- Ir(111) (clean surface), surface Ir atom (bonded to 9 Ir, and to N of the adsorbate; 0.1 Å above the adsorbate-free surface's top heavy atom) beside intact adsorbed MeNH2, surface concentration Γ = 0.98 nm⁻²: r2SCAN ΔSCF on r2SCAN+rVV10 geometries (remark: its lab check passed, but had no case like this) Ir 4f7/2 core-level binding energy relative to EF (calibrated against one experimental peak) 60.73 eV, XPS chemical shift of Ir 4f7/2 from the substrate component -0.08 eV, initial-state contribution to the Ir 4f7/2 core-level shift relative to the substrate peak -0.18 eV, core-hole screening contribution to the Ir 4f7/2 BE shift relative to the substrate signal 0.10 eV